Relaxed structures from a DFT study of the reaction C2H5* + H* → C2H6(g) (recombinative desorption) at two bonded surface atoms (In-C2H5 and N-H) on otherwise clean InN(11-20)

They can include metastable forms and reference structures, such as a clean host or a free molecule. Learned potentials proposed many of the starting structures, and made any amorphous part.

A slab (C2H22In40N40), relaxed in r2SCAN+rVV10 with the first 32 atoms held:
104
Lattice="12.2549 0 0 0 11.4112 0 0 0 25" pbc="T T F"
H 4.277 2.294 6
H 10.405 2.294 6
H 1.85 5.147 6
H 7.978 5.147 6
H 4.277 8 6
H 10.405 8 6
H 1.85 10.852 6
H 7.978 10.852 6
H 1.5 2.487 6.607
H 7.627 2.487 6.607
H 4.628 5.34 6.607
H 10.755 5.34 6.607
H 1.5 8.193 6.607
H 7.627 8.193 6.607
H 4.628 11.046 6.607
H 10.755 11.046 6.607
In 1.021 0 7.436
In 7.149 0 7.436
N 1.021 2.165 7.436
N 7.149 2.165 7.436
In 5.106 2.853 7.436
In 11.234 2.853 7.436
N 5.106 5.018 7.436
N 11.234 5.018 7.436
In 1.021 5.706 7.436
In 7.149 5.706 7.436
N 1.021 7.87 7.436
N 7.149 7.87 7.436
In 5.106 8.558 7.436
In 11.234 8.558 7.436
N 5.106 10.723 7.436
N 11.234 10.723 7.436
In 4.055 0.038 9.191
In 10.182 0.038 9.193
N 4.11 2.202 9.229
N 10.239 2.201 9.23
In 2.07 2.894 9.194
In 8.198 2.899 9.196
N 2.018 5.056 9.232
N 8.127 5.061 9.246
In 4.062 5.743 9.197
In 10.173 5.74 9.193
N 4.109 7.905 9.229
N 10.24 7.903 9.228
In 2.068 8.595 9.195
In 8.199 8.593 9.192
N 2.015 10.759 9.23
N 8.144 10.757 9.225
In 0.999 0.047 10.974
In 7.139 0.041 10.975
N 1.047 2.216 10.968
N 7.181 2.209 10.972
In 5.137 2.891 10.965
In 11.251 2.897 10.977
N 5.091 5.057 10.975
N 11.206 5.063 10.964
In 0.997 5.752 10.976
In 7.14 5.757 11.032
N 1.039 7.918 10.965
N 7.167 7.92 10.95
In 5.128 8.611 10.968
In 11.243 8.599 10.979
N 5.084 10.779 10.961
N 11.211 10.768 10.962
In 4.081 5.775 12.737
N 4.076 7.917 12.747
N 8.176 10.73 12.741
In 4.065 0.035 12.778
In 10.193 0.031 12.78
N 4.091 2.209 12.753
N 10.223 2.191 12.761
In 2.059 2.901 12.782
In 8.202 2.912 12.785
N 2.055 5.062 12.761
N 8.12 5.064 12.811
In 10.162 5.728 12.776
N 10.215 7.892 12.76
In 2.05 8.606 12.781
In 8.17 8.558 12.787
N 2.034 10.766 12.755
In 6.985 0.123 14.312
In 0.842 0.172 14.333
In 5.314 2.939 14.317
In 11.418 3.014 14.332
In 0.82 5.888 14.305
In 5.31 8.721 14.304
In 11.397 8.727 14.335
N 7.206 2.168 14.536
N 5.147 5.043 14.48
N 11.194 5.052 14.523
N 1.055 7.922 14.546
N 7.161 7.879 14.507
N 5.062 10.767 14.536
N 11.195 10.77 14.545
N 1.074 2.213 14.551
In 7.29 5.785 14.734
H 4.637 5.311 15.324
H 8.592 4.071 16.38
C 8.114 5.028 16.6
H 9.966 6.146 16.611
C 9.083 6.016 17.243
H 7.266 4.813 17.259
H 8.627 6.998 17.391
H 9.433 5.665 18.219
